Task: estimate the result of a mean-field microkinetic model on r²SCAN+rVV10//rev-vdW-DF2 (worse than guessing on published processes) for W(CH3)6 + O2 + CH3OH thermal ALD of W on an W(110) substrate, reactants dosed in the order listed (doses: 10 Pa for 2 s then 100 Pa for 10 s then 100 Pa for 10 s, with 5 s purges) (remark: this model missed its lab check; the model has no sink for the precursor's carbon, so any that stays limits growth; saturation is unsure, as dense layers rebuild the surface; no growth of W; that may be false, as this functional puts deposition too far uphill; a gap in growth may be false, as a full layer can jam in the model).
Answer: net W deposition per ALD cycle at 300 °C 0.010 atoms/nm² and net W deposition per ALD cycle at 400 °C 0.030 atoms/nm²